Within r2SCAN+U, monoclinic Sr₆Co₄O₁₃ (C2/m) is found to have an electron effective mass mn* (density of states) of 6.2 mₑ, an effective density of states at the conduction band edge at 300 K of 3.9e+20 per cm³, an energy separation to the next conduction band of the same spin of 0.29 eV, a hole effective mass mh* of 4.4 mₑ, an effective hole mass for density of states calculations of 6.0 mₑ and a valence-band effective DOS at 300 K of 3.7e+20 per cm³.
Within r²SCAN, rhombohedral UNH (R3̄m) is found to have an avg. Bader vol. (U) of 18.2 Å3, an avg. Bader vol. (N) of 13.3 Å3 and an avg. Bader vol. (H) of 7.8 Å3.